Simulation summary

Compound & System & Functional & Remark & Segregation energy at the most stable site, relative to a substitutional site in bulk MoSi$_{2}$ (negative = favorable segregation) [eV] \\
\hline
Mn substituting for Si at the (103)[010] symmetric tilt grain boundary in C11b MoSi2 & one solute atom per 0.99 nm² & RPBE & not checked against measurements & -1.39 \\